Relaxed structures from a DFT study of these cases:
- Fe on Ga's site with added H near the interface of Si3N4 on the polar faces of GaN
- Fe on Ga's site near the interface of Si3N4 on the polar faces of GaN

They can include metastable forms and reference structures, such as a clean host or a free molecule. Learned potentials proposed many of the starting structures, and made any amorphous part.

A periodic cell (FeGa74H22N146Si50, charge +2), relaxed in r2SCAN:
293
Lattice="11.4786 0 0 -0.4415 11.4701 0 -0.2932 -0.2245 23.9293" pbc="T T T"
H 7.189 10.303 0.024
N 10.149 1.236 0.441
N 0.026 6.633 0.542
N 9.174 4.407 0.684
N 6.978 1.968 0.809
N 3.83 2.715 0.839
N 0.753 3.57 0.837
N 6.122 4.984 0.764
N 2.159 8.861 0.832
N 10.529 9.638 0.774
N 4.294 11.093 0.787
N 1.676 0.439 0.863
N 3.048 5.783 0.876
N 8.291 7.358 0.925
N 5.254 8.084 0.899
N 7.398 10.405 1.008
Ga 8.726 2.506 1.227
Ga 0.388 1.686 1.346
Ga 10.122 7.84 1.326
Ga 9.214 10.973 1.281
Ga 6.515 0.276 1.446
Ga 3.369 0.906 1.448
Ga 5.678 3.179 1.401
Ga 2.576 4.087 1.449
Ga 10.939 4.884 1.401
Ga 4.747 6.266 1.404
Ga 1.773 7.035 1.356
Ga 0.831 10.184 1.37
Ga 7.835 5.563 1.45
Ga 3.907 9.342 1.491
Ga 6.989 8.616 1.555
N 0.337 1.751 3.343
N 8.775 2.515 3.259
N 10.95 4.849 3.328
N 10.091 7.853 3.302
N 9.202 10.935 3.277
N 6.52 0.198 3.411
N 3.462 0.949 3.414
N 5.637 3.264 3.372
N 2.566 4.006 3.399
N 7.862 5.555 3.381
N 4.807 6.321 3.385
N 1.682 7.096 3.357
N 3.897 9.367 3.42
N 0.804 10.126 3.36
N 6.991 8.614 3.469
Ga 10.057 1.238 3.94
Ga 6.995 2.003 3.942
Ga 10.515 9.651 3.935
Ga 1.667 0.455 3.956
Ga 3.887 2.736 4.021
Ga 0.791 3.538 3.95
Ga 9.197 4.272 3.963
Ga 6.09 5.031 4.011
Ga 3.018 5.81 3.962
Ga -0.066 6.614 3.997
Ga 8.341 7.337 4.003
Ga 5.217 8.084 4.049
Ga 2.11 8.867 4.012
Ga 7.444 10.429 3.99
Ga 4.332 11.159 4.052
N 10.041 1.217 5.92
N 6.986 1.989 5.929
N 0.794 3.559 5.91
N 9.202 4.275 5.927
N 3.013 5.806 5.942
N 10.519 9.655 5.914
N 1.648 0.474 5.976
N 3.879 2.732 5.99
N 6.102 5.028 5.963
N -0.082 6.606 5.964
N 8.338 7.348 5.967
N 5.213 8.096 5.994
N 2.111 8.887 5.985
N 7.449 10.413 5.965
N 4.327 11.16 6.014
Ga 0.309 1.79 6.457
Ga 7.87 5.55 6.55
Ga 6.553 0.212 6.581
Ga 3.42 0.957 6.609
Ga 8.734 2.498 6.566
Ga 5.653 3.24 6.587
Ga 2.564 4.027 6.58
Ga 10.957 4.813 6.566
Ga 4.775 6.296 6.588
Ga 1.706 7.082 6.572
Ga 10.094 7.899 6.568
Ga 6.988 8.623 6.564
Ga 3.884 9.369 6.605
Ga 0.782 10.158 6.583
Ga 9.214 10.905 6.566
H 1.146 1.414 8.487
N 0.26 1.911 8.46
N 8.765 2.474 8.531
N 5.65 3.214 8.548
N 10.963 4.845 8.526
N 7.88 5.564 8.493
N 4.788 6.275 8.541
N 1.718 7.05 8.523
N 6.987 8.621 8.515
N 6.584 0.181 8.556
N 3.422 0.914 8.602
N 2.572 3.996 8.552
N 10.123 8.008 8.583
N 3.873 9.347 8.557
N 0.724 10.077 8.638
N 9.3 10.836 8.596
Ga 9.197 4.298 9.126
Ga -0.048 6.619 9.148
Ga 8.307 7.351 9.124
Ga 5.229 8.06 9.144
Ga 10.077 1.211 9.203
Ga 6.993 1.976 9.194
Ga 3.885 2.733 9.244
Ga 0.818 3.623 9.247
Ga 6.123 5.002 9.158
Ga 3.031 5.771 9.198
Ga 2.156 8.756 9.246
Ga 7.45 10.363 9.203
Ga 4.385 11.109 9.186
Fe 10.529 9.66 9.291
Ga 1.998 0.074 9.544
N 9.202 4.33 11.043
N 8.339 7.359 11.026
N 10.078 1.23 11.123
N 6.143 4.968 11.106
N 3.013 5.78 11.139
N -0.049 6.617 11.054
N 5.248 8.033 11.074
N 4.278 11.081 11.121
N 7.001 1.95 11.155
N 3.897 2.729 11.191
N 0.83 3.516 11.227
N 2.158 8.809 11.19
N 10.554 9.713 11.206
N 7.43 10.382 11.155
N 1.74 0.373 11.368
Ga 6.485 0.152 11.731
Ga 8.777 2.561 11.701
Ga 10.956 4.855 11.67
Ga 7.869 5.606 11.724
Ga 4.804 6.236 11.715
Ga 10.085 7.859 11.708
Ga 6.998 8.57 11.711
Ga 5.676 3.206 11.794
Ga 1.687 7.015 11.834
Ga 3.949 9.264 11.78
Ga 0.35 1.712 11.857
Ga 2.612 4.038 11.943
Ga 9.113 10.999 11.877
Ga 3.533 0.959 11.951
Ga 0.943 10.03 12.096
H 0.23 1.493 13.385
H 3.716 1.092 13.508
N 8.966 2.945 13.543
N 6.116 0 13.555
N 10.802 5.198 13.586
N 8.101 5.777 13.628
N 5.025 6.091 13.602
N 10.011 7.833 13.602
N 6.99 8.276 13.589
N 1.412 7.111 13.738
N 4.067 8.671 13.748
N 2.961 4.268 13.8
N 9.05 -0.027 13.914
N 5.595 3.122 13.873
H -0.006 4.536 14.018
N 1.564 9.785 13.973
H 6.565 3.38 14.092
Si 9.16 4.568 14.088
Si 8.412 7.425 14.15
H 4.268 9.602 14.149
Si 5.507 7.597 14.206
Si -0.211 6.836 14.268
Si 4.566 4.64 14.369
H 0.462 2.648 14.463
Si 2.397 8.306 14.502
H 9.347 10.952 14.478
Si 5.639 1.326 14.612
Si 6.98 11.155 14.621
Si 8.862 1.709 14.711
N 0.559 3.401 15.145
N 7.293 1.358 15.283
Si 2.184 3.9 15.276
Si 0.901 10.587 15.269
N 1.536 0.794 15.498
N 9.209 4.313 15.749
N 10.678 10.635 15.678
N 3.379 2.731 15.845
N 8.482 7.859 15.848
N 4.676 0.454 15.907
N 10.12 1.827 15.899
N 5.705 7.639 15.909
N 6.602 10.162 15.926
N -0.383 6.786 16.008
N 4.717 4.826 16.091
Si 10.625 3.452 16.179
N 2.815 8.027 16.174
Si -0.088 0.793 16.291
Si 3.033 1.17 16.282
H 9.036 5.093 16.37
N 1.96 5.252 16.394
Si 7.051 8.578 16.451
Si 9.811 7.577 16.903
Si 4.388 7.916 16.912
N 1.296 10.011 16.897
Si 5.286 10.854 16.93
Si 4.546 3.334 16.99
H 6.449 2.07 17.089
Si 3.452 5.386 17.21
Si 0.507 5.745 17.157
Si -0.359 10.185 17.306
N 4.255 9.568 17.528
N 11.083 4.203 17.614
Si 2.52 9.158 17.616
N 5.703 2.355 17.728
H 6.815 6.033 17.839
N 2.598 1.343 17.925
N 10.305 8.906 17.943
N -0.135 0.306 18.005
N 9.401 6.422 18.085
N 4.072 6.689 18.107
N 6.858 0.11 18.177
N 3.497 3.992 18.198
N 7.093 8.757 18.158
H 2.066 0.596 18.346
N 0.609 6.743 18.586
H 8.734 2.132 18.68
Si 7.93 5.98 18.798
Si 2.675 2.72 18.94
Si 7.378 10.351 18.889
N 9.652 2.196 19.112
Si 10.066 3.877 19.057
Si 5.915 1.263 19.162
N 8.36 4.415 19.34
N 2.114 8.842 19.341
Si 10.366 0.676 19.42
Si 10.57 6.503 19.373
N 8.985 10.663 19.504
Si 6.506 8.114 19.727
Si 10.113 9.287 19.65
Si 4.282 6.266 19.835
Si 1.609 7.259 19.945
N 4.981 -0.08 19.958
N 1.303 3.018 19.968
N 3.822 2.286 20.117
N 10.935 4.97 20.077
N 5.431 4.891 20.172
N 2.569 5.85 20.273
N 7.502 6.849 20.251
N 9.901 7.76 20.319
N 4.897 7.914 20.278
N 6.644 9.743 20.324
N 6.407 2.462 20.378
Si 7.117 4.029 20.439
N 2.144 0.311 20.509
Si 1.132 4.645 20.614
N -0.025 9.88 20.602
Si 1.72 10.056 20.59
Si 3.778 0.729 20.799
Si 4.899 3.356 20.759
Si 4.784 9.724 20.811
N 10.99 0.93 21.136
Si 1.131 1.589 21.056
H -0.386 10.693 21.118
Si 8.696 7.365 21.473
H 0.167 8.228 21.522
N 0.708 7.363 21.563
N 3.139 9.867 21.685
Si 7.264 10.085 21.923
N 8.363 0.28 22.142
N 7.359 4.299 22.178
N 0.778 4.825 22.325
N 8.21 8.738 22.33
N 4.512 3.632 22.416
N 9.548 6.021 22.365
N 5.532 10.138 22.415
H 7.554 0.828 22.458
N 4.076 0.933 22.477
Si 9.799 1.258 22.486
N 1.67 2.291 22.543
N 10.116 3.031 22.52
H 5.487 6.123 22.567
Si -0.162 6.233 22.641
Si 8.965 4.395 22.832
Si 5.781 4.724 22.937
Si 3.424 2.4 23.043
Si 0.376 3.348 23.039
Si 4.05 10.821 22.96
H 1.929 8.633 23.738
H 10.169 9.392 23.681
H 7.939 7.294 23.843
H 5 7.918 23.808

A periodic cell (FeGa74H22N146Si50, charge +2), relaxed in r2SCAN:
293
Lattice="11.4786 0 0 -0.4415 11.4701 0 -0.2932 -0.2245 23.9293" pbc="T T T"
H 7.208 10.289 0.024
N 10.158 1.228 0.444
N 0.031 6.619 0.543
N 9.184 4.397 0.692
N 6.992 1.96 0.817
N 3.838 2.706 0.844
N 0.76 3.559 0.842
N 6.129 4.973 0.769
N 2.166 8.847 0.827
N 10.533 9.626 0.778
N 4.301 11.088 0.784
N 1.683 0.427 0.864
N 3.057 5.763 0.878
N 8.294 7.344 0.924
N 5.263 8.07 0.894
N 7.407 10.395 1.01
Ga 8.74 2.493 1.241
Ga 1.78 7.016 1.348
Ga 10.127 7.822 1.318
Ga 9.22 10.969 1.287
Ga 6.524 0.266 1.445
Ga 3.376 0.896 1.449
Ga 0.396 1.675 1.351
Ga 5.687 3.167 1.405
Ga 10.949 4.866 1.416
Ga 4.753 6.253 1.406
Ga 0.838 10.171 1.366
Ga 2.58 4.071 1.462
Ga 7.842 5.548 1.456
Ga 3.919 9.332 1.477
Ga 6.996 8.605 1.554
N 0.353 1.73 3.348
N 8.797 2.491 3.278
N 10.966 4.818 3.347
N 1.688 7.069 3.346
N 10.096 7.822 3.293
N 9.209 10.932 3.283
N 6.53 0.186 3.41
N 3.471 0.937 3.414
N 5.65 3.249 3.376
N 2.568 3.987 3.414
N 7.872 5.535 3.385
N 4.813 6.307 3.386
N 3.912 9.356 3.405
N 0.81 10.105 3.361
N 7.001 8.602 3.468
Ga 7.012 1.987 3.948
Ga 10.507 9.625 3.905
Ga 1.68 0.438 3.957
Ga 10.089 1.223 3.98
Ga 3.9 2.723 4.024
Ga 0.802 3.499 3.992
Ga 9.208 4.253 3.975
Ga 6.098 5.018 4.012
Ga 3.024 5.791 3.966
Ga -0.057 6.59 3.998
Ga 8.345 7.318 4.001
Ga 5.226 8.072 4.046
Ga 2.131 8.836 3.977
Ga 7.452 10.418 3.993
Ga 4.342 11.147 4.048
N 7.012 1.975 5.935
N 9.214 4.256 5.939
N 3.02 5.788 5.946
N 2.142 8.839 5.943
N 10.491 9.613 5.875
N 1.681 0.414 5.979
N 10.103 1.2 5.976
N 3.898 2.724 5.989
N 0.81 3.493 5.965
N 6.11 5.021 5.962
N -0.073 6.574 5.968
N 8.334 7.328 5.963
N 5.218 8.088 5.99
N 7.456 10.403 5.969
N 4.341 11.152 6.007
Ga 0.78 10.069 6.44
Ga 6.561 0.202 6.592
Ga 3.443 0.949 6.609
Ga 0.391 1.717 6.61
Ga 8.766 2.474 6.582
Ga 5.677 3.232 6.58
Ga 2.58 4.012 6.595
Ga 10.974 4.774 6.576
Ga 7.879 5.531 6.551
Ga 4.781 6.288 6.588
Ga 1.715 7.06 6.577
Ga 10.088 7.862 6.559
Ga 6.992 8.612 6.564
Ga 3.893 9.365 6.597
Ga 9.222 10.885 6.57
N 8.79 2.459 8.546
N 5.698 3.239 8.539
N 10.984 4.808 8.538
N 7.888 5.553 8.494
N 4.785 6.287 8.542
N 1.712 7.103 8.528
N 6.973 8.62 8.515
N 3.86 9.376 8.546
N 0.594 9.966 8.514
H 0.485 10.985 8.451
N 6.566 0.185 8.565
N 3.48 0.984 8.589
N 0.417 1.726 8.621
N 2.582 4.021 8.567
N 10.084 7.957 8.571
N 9.286 10.819 8.607
Ga 9.205 4.288 9.134
Ga -0.041 6.604 9.142
Ga 8.284 7.338 9.125
Ga 5.209 8.079 9.14
Ga 10.116 1.215 9.233
Ga 7.009 1.972 9.198
Ga 3.951 2.803 9.229
Ga 6.133 5.023 9.161
Ga 3.017 5.808 9.202
Ga 2.139 8.848 9.233
Ga 7.426 10.367 9.204
Ga 4.337 11.138 9.2
Ga 0.83 3.57 9.257
Fe 10.435 9.593 9.315
Ga 1.853 0.811 9.506
N -0.06 6.629 11.049
N 8.327 7.369 11.027
N 9.197 4.339 11.051
N 6.137 4.985 11.109
N 2.999 5.807 11.143
N 5.233 8.05 11.07
N 4.269 11.101 11.131
N 10.064 1.236 11.155
N 6.994 1.962 11.159
N 3.898 2.755 11.183
N 2.141 8.843 11.166
N 10.54 9.724 11.196
N 7.415 10.39 11.159
N 0.824 3.525 11.253
N 1.722 0.461 11.35
Ga 6.474 0.164 11.735
Ga 8.764 2.572 11.712
Ga 10.953 4.869 11.673
Ga 7.862 5.616 11.729
Ga 4.793 6.253 11.715
Ga 10.073 7.863 11.714
Ga 6.983 8.58 11.711
Ga 5.675 3.223 11.8
Ga 1.673 7.05 11.824
Ga 3.935 9.285 11.772
Ga 0.315 1.742 11.928
Ga 2.608 4.062 11.946
Ga 9.087 11.01 11.893
Ga 3.531 0.978 11.951
Ga 0.95 10.096 12.025
H 0.175 1.497 13.444
H 3.717 1.124 13.507
N 6.111 0.014 13.56
N 8.957 2.959 13.552
N 10.796 5.215 13.589
N 8.093 5.789 13.632
N 5.018 6.106 13.602
N 10.001 7.847 13.604
N 6.982 8.289 13.589
N 1.402 7.138 13.731
N 4.059 8.69 13.74
N 2.96 4.281 13.804
N 9.042 -0.019 13.923
N 5.593 3.137 13.875
N 1.559 9.822 13.942
H -0.01 4.554 14.023
H 6.564 3.394 14.097
Si 9.155 4.582 14.095
H 4.265 9.622 14.136
Si 8.402 7.436 14.151
Si 5.498 7.613 14.204
Si -0.216 6.853 14.268
Si 4.564 4.655 14.371
H 0.458 2.661 14.47
Si 2.387 8.337 14.488
H 9.341 10.963 14.489
Si 5.632 1.339 14.615
Si 6.972 11.168 14.627
Si 8.855 1.722 14.719
N 0.556 3.418 15.147
N 7.286 1.37 15.29
Si 2.182 3.912 15.278
Si 0.895 10.605 15.251
N 1.53 0.81 15.499
N 10.672 10.649 15.671
N 3.377 2.742 15.847
N 9.206 4.327 15.755
N 8.476 7.868 15.85
N 4.671 0.465 15.909
N 10.116 1.84 15.904
N 5.698 7.651 15.907
N 6.596 10.171 15.929
N -0.386 6.798 16.008
N 4.717 4.836 16.094
Si 10.623 3.465 16.182
N 2.81 8.045 16.163
Si -0.092 0.805 16.292
Si 3.028 1.181 16.283
H 9.037 5.108 16.377
N 1.959 5.265 16.394
Si 7.044 8.587 16.452
Si 9.807 7.586 16.904
Si 4.379 7.927 16.907
N 1.29 10.021 16.881
Si 5.28 10.864 16.932
Si 4.545 3.344 16.991
H 6.447 2.079 17.09
Si 3.45 5.395 17.211
Si 0.506 5.757 17.156
Si -0.363 10.193 17.297
N 4.249 9.578 17.527
N 11.083 4.213 17.617
Si 2.512 9.17 17.607
N 5.702 2.364 17.729
H 6.814 6.039 17.84
N 2.595 1.351 17.926
N 10.304 8.915 17.94
N -0.136 0.311 18.003
N 9.399 6.43 18.086
N 4.066 6.701 18.104
N 6.857 0.118 18.178
N 3.496 4.001 18.2
N 7.09 8.764 18.158
H 2.06 0.606 18.346
N 0.607 6.752 18.586
H 8.736 2.14 18.682
Si 7.929 5.985 18.799
Si 2.676 2.728 18.941
Si 7.377 10.358 18.888
N 9.654 2.203 19.115
Si 10.068 3.884 19.059
Si 5.915 1.271 19.163
N 8.361 4.421 19.342
N 2.109 8.851 19.335
Si 10.367 0.681 19.421
Si 10.57 6.509 19.374
N 8.985 10.67 19.504
Si 10.114 9.293 19.649
Si 6.507 8.12 19.726
Si 4.281 6.274 19.833
Si 1.608 7.267 19.943
N 4.982 -0.075 19.957
N 1.305 3.023 19.971
N 3.825 2.292 20.117
N 10.937 4.977 20.079
N 5.431 4.897 20.174
N 2.568 5.858 20.273
N 7.502 6.855 20.252
N 9.901 7.767 20.319
N 4.898 7.92 20.277
N 6.646 9.748 20.324
N 6.408 2.468 20.379
Si 7.12 4.034 20.442
N 2.146 0.316 20.509
Si 1.134 4.651 20.616
N -0.025 9.885 20.603
Si 1.72 10.061 20.588
Si 3.78 0.734 20.799
Si 4.901 3.362 20.761
Si 4.785 9.728 20.809
N 10.992 0.933 21.136
Si 1.134 1.593 21.057
H -0.385 10.697 21.12
Si 8.697 7.369 21.474
H 0.165 8.229 21.525
N 0.707 7.365 21.565
N 3.14 9.87 21.683
Si 7.266 10.089 21.923
N 8.366 0.282 22.146
N 7.364 4.298 22.182
N 0.781 4.824 22.327
N 8.211 8.741 22.332
N 4.516 3.632 22.42
N 9.549 6.022 22.368
N 5.534 10.14 22.413
H 7.559 0.83 22.467
N 4.079 0.934 22.477
Si 9.804 1.257 22.489
N 1.675 2.291 22.546
N 10.122 3.031 22.524
H 5.494 6.12 22.576
Si -0.161 6.23 22.642
Si 8.97 4.393 22.838
Si 5.786 4.719 22.943
Si 3.428 2.4 23.047
Si 0.382 3.347 23.043
Si 4.052 10.821 22.958
H 1.932 8.619 23.734
H 10.166 9.385 23.685
H 7.937 7.272 23.842
H 5.013 7.899 23.803

A periodic cell (FeGa74H22N146Si50, charge +2), relaxed in r2SCAN:
293
Lattice="11.4786 0 0 -0.4415 11.4701 0 -0.2932 -0.2245 23.9293" pbc="T T T"
H 7.213 10.299 0.023
N 10.155 1.23 0.445
N 0.03 6.622 0.544
N 9.182 4.4 0.69
N 6.989 1.965 0.812
N 3.835 2.71 0.842
N 0.758 3.56 0.84
N 6.126 4.977 0.767
N 2.164 8.85 0.824
N 10.531 9.629 0.776
N 4.296 11.088 0.783
N 1.68 0.432 0.852
N 3.05 5.769 0.882
N 8.294 7.345 0.92
N 5.254 8.073 0.89
N 7.405 10.399 1.011
Ga 8.737 2.496 1.236
Ga 0.394 1.677 1.349
Ga 10.127 7.825 1.318
Ga 9.221 10.969 1.289
Ga 6.517 0.271 1.436
Ga 3.37 0.899 1.447
Ga 5.684 3.171 1.401
Ga 10.948 4.87 1.413
Ga 4.75 6.256 1.404
Ga 1.777 7.025 1.356
Ga 0.839 10.176 1.359
Ga 2.576 4.075 1.461
Ga 7.84 5.551 1.453
Ga 6.99 8.604 1.54
Ga 3.91 9.335 1.483
N 0.345 1.732 3.346
N 8.79 2.496 3.276
N 10.963 4.822 3.343
N 10.098 7.825 3.293
N 0.815 10.114 3.348
N 9.209 10.925 3.291
N 6.519 0.192 3.399
N 3.463 0.94 3.41
N 5.644 3.253 3.372
N 2.562 3.991 3.412
N 7.869 5.54 3.383
N 4.809 6.308 3.384
N 1.686 7.083 3.356
N 3.902 9.357 3.412
N 6.992 8.598 3.454
Ga 7.003 1.992 3.941
Ga 10.53 9.623 3.907
Ga 1.673 0.44 3.965
Ga 10.08 1.226 3.97
Ga 3.894 2.725 4.021
Ga 0.796 3.501 3.987
Ga 9.205 4.259 3.97
Ga 6.093 5.021 4.009
Ga 3.02 5.796 3.965
Ga -0.057 6.59 4
Ga 8.344 7.325 3.994
Ga 5.218 8.073 4.043
Ga 2.116 8.853 4.005
Ga 7.433 10.414 3.963
Ga 4.333 11.15 4.046
N 7.001 1.981 5.931
N 9.21 4.263 5.936
N 3.015 5.793 5.943
N 10.534 9.607 5.878
N 7.424 10.395 5.936
N 1.668 0.44 5.973
N 10.076 1.187 5.977
N 3.892 2.727 5.983
N 0.799 3.496 5.958
N 6.108 5.023 5.961
N -0.071 6.569 5.969
N 8.338 7.339 5.957
N 5.212 8.086 5.988
N 2.117 8.868 5.976
N 4.333 11.153 6.002
Ga 7.874 5.544 6.542
Ga 9.198 10.837 6.457
Ga 6.549 0.208 6.579
Ga 3.434 0.953 6.614
Ga 0.365 1.724 6.6
Ga 8.751 2.483 6.562
Ga 5.663 3.236 6.582
Ga 2.573 4.014 6.585
Ga 10.973 4.775 6.579
Ga 4.776 6.289 6.587
Ga 1.714 7.07 6.581
Ga 10.1 7.862 6.558
Ga 6.983 8.61 6.556
Ga 3.886 9.366 6.6
Ga 0.784 10.13 6.571
H 10.378 -0.013 8.495
N 8.727 2.544 8.535
N 5.656 3.233 8.542
N 10.988 4.787 8.544
N 7.869 5.598 8.488
N 4.794 6.292 8.539
N 1.729 7.075 8.529
N 6.994 8.648 8.508
N 3.872 9.359 8.546
N 9.318 10.637 8.506
N 6.566 0.2 8.553
N 3.411 0.939 8.582
N 0.376 1.735 8.606
N 2.587 4.015 8.553
N 10.145 7.932 8.571
N 0.706 10.094 8.625
Ga 9.184 4.376 9.138
Ga -0.016 6.574 9.148
Ga 8.304 7.374 9.121
Ga 5.225 8.082 9.138
Ga 6.968 1.987 9.203
Ga 3.891 2.736 9.222
Ga 6.117 5.017 9.161
Ga 3.034 5.795 9.201
Ga 2.143 8.823 9.238
Ga 7.421 10.396 9.2
Ga 4.313 11.134 9.18
Ga 1.681 0.437 9.318
Ga 0.872 3.554 9.259
Fe 10.602 9.539 9.318
Ga 10.128 1.639 9.371
N 8.343 7.373 11.024
N 9.198 4.343 11.056
N 6.144 4.979 11.109
N 3.014 5.795 11.142
N -0.044 6.615 11.056
N 5.254 8.047 11.068
N 7.433 10.403 11.143
N 4.28 11.09 11.111
N 10.06 1.274 11.194
N 6.988 1.964 11.161
N 3.891 2.745 11.171
N 2.161 8.819 11.18
N 10.553 9.716 11.192
N 1.703 0.413 11.271
N 0.832 3.517 11.251
Ga 6.468 0.163 11.729
Ga 10.963 4.858 11.682
Ga 7.862 5.627 11.735
Ga 4.803 6.252 11.714
Ga 10.094 7.856 11.715
Ga 6.999 8.586 11.706
Ga 8.727 2.596 11.756
Ga 5.654 3.217 11.793
Ga 1.691 7.035 11.832
Ga 3.949 9.279 11.766
Ga 3.49 0.955 11.88
Ga 0.382 1.715 11.913
Ga 2.618 4.051 11.944
Ga 9.111 11.005 11.869
Ga 0.979 10.089 12.033
H 3.671 1.081 13.445
H 0.223 1.481 13.43
N 6.115 0.011 13.554
N 8.948 2.972 13.576
N 10.799 5.214 13.596
N 8.098 5.799 13.636
N 5.03 6.106 13.601
N 10.013 7.849 13.605
N 6.992 8.298 13.585
N 1.413 7.129 13.738
N 4.069 8.688 13.74
N 2.964 4.285 13.802
N 9.049 -0.013 13.912
N 5.59 3.129 13.87
N 1.565 9.812 13.95
H -0.01 4.551 14.031
H 6.563 3.384 14.084
Si 9.157 4.596 14.111
H 4.272 9.621 14.134
Si 8.413 7.447 14.152
Si 5.508 7.615 14.202
Si -0.206 6.853 14.271
Si 4.569 4.655 14.369
H 0.464 2.657 14.471
Si 2.397 8.332 14.49
H 9.348 10.967 14.476
Si 5.637 1.334 14.613
Si 6.979 11.163 14.618
Si 8.857 1.72 14.727
N 0.56 3.415 15.147
N 7.289 1.364 15.289
Si 2.187 3.912 15.276
Si 0.899 10.601 15.254
N 1.533 0.807 15.5
N 10.676 10.647 15.674
N 3.38 2.741 15.844
N 9.214 4.337 15.769
N 8.486 7.874 15.85
N 4.674 0.463 15.904
N 10.12 1.84 15.906
N 5.707 7.65 15.906
N 6.603 10.171 15.926
N -0.38 6.799 16.011
N 4.721 4.835 16.092
Si 10.629 3.465 16.186
N 2.818 8.042 16.165
Si -0.088 0.803 16.293
Si 3.032 1.18 16.28
H 9.059 5.116 16.397
N 1.964 5.264 16.394
Si 7.051 8.589 16.452
Si 9.813 7.588 16.906
Si 4.388 7.927 16.906
N 1.296 10.019 16.884
Si 5.286 10.864 16.929
Si 4.548 3.342 16.989
H 6.45 2.077 17.088
Si 3.456 5.395 17.21
Si 0.512 5.757 17.158
Si -0.356 10.193 17.3
N 4.256 9.578 17.526
N 11.092 4.212 17.62
Si 2.519 9.169 17.608
N 5.704 2.362 17.727
H 6.819 6.039 17.839
N 2.601 1.351 17.924
N 10.309 8.915 17.943
N -0.132 0.312 18.005
N 9.404 6.431 18.086
N 4.073 6.7 18.104
N 6.861 0.118 18.176
N 3.5 4 18.198
N 7.095 8.764 18.157
H 2.067 0.604 18.344
N 0.612 6.752 18.588
H 8.739 2.141 18.684
Si 7.934 5.986 18.799
Si 2.679 2.727 18.939
Si 7.381 10.359 18.888
N 9.658 2.203 19.115
Si 10.073 3.884 19.06
Si 5.917 1.27 19.162
N 8.366 4.422 19.342
N 2.115 8.851 19.336
Si 10.371 0.681 19.421
Si 10.574 6.51 19.375
N 8.988 10.67 19.504
Si 6.51 8.12 19.725
Si 10.117 9.294 19.651
Si 4.285 6.273 19.832
Si 1.613 7.267 19.945
N 4.984 -0.075 19.957
N 1.308 3.023 19.969
N 3.828 2.291 20.115
N 10.94 4.977 20.081
N 5.435 4.897 20.173
N 2.573 5.858 20.273
N 7.505 6.855 20.251
N 9.904 7.767 20.32
N 4.901 7.92 20.277
N 6.648 9.749 20.323
N 6.411 2.468 20.377
Si 7.123 4.034 20.44
N 2.149 0.316 20.507
Si 1.137 4.651 20.616
N -0.021 9.885 20.604
Si 1.723 10.062 20.587
Si 3.782 0.734 20.798
Si 4.904 3.362 20.759
Si 4.787 9.729 20.809
N 10.994 0.934 21.136
Si 1.136 1.593 21.055
H -0.381 10.697 21.122
Si 8.7 7.369 21.474
H 0.17 8.23 21.526
N 0.711 7.365 21.565
N 3.142 9.87 21.682
Si 7.266 10.089 21.922
N 8.367 0.283 22.144
N 7.365 4.3 22.181
N 0.783 4.824 22.327
N 8.213 8.742 22.331
N 4.517 3.633 22.417
N 9.551 6.023 22.367
N 5.535 10.14 22.413
H 7.559 0.832 22.46
N 4.081 0.935 22.477
Si 9.805 1.258 22.488
N 1.677 2.293 22.543
N 10.122 3.031 22.523
H 5.494 6.122 22.572
Si -0.158 6.231 22.642
Si 8.971 4.394 22.836
Si 5.786 4.722 22.94
Si 3.429 2.401 23.045
Si 0.383 3.347 23.041
Si 4.052 10.821 22.957
H 1.934 8.617 23.73
H 10.161 9.387 23.683
H 7.942 7.27 23.837
H 4.995 7.904 23.798
